crystal  symmetry  system  functional  remark  result
IPW  No. 187  -  PBE+D3(BJ)  -  formation enthalpy 0.20 eV atom⁻¹
Al2EuSi2  No. 164  -  DFT (PBE)  doubtful  average DOS within approximately ±0.2 eV of the Fermi level 0.618 states/eV per atom; spin polarisation in the vicinity of the Fermi level 74.99 %
HfNb2O8Zr  No. 6  -  DFT (PBE)  -  mean bond length between the Nb site and its 5 nearest neighbours 2.098 Å
Au2KNaO2Rb4  No. 123  -1.5% biaxial strain in the (001) plane  DFT (PBEsol)  doubtful: the gap is so narrow that the bands may be inverted  electron effective mass m* 0.32 m₀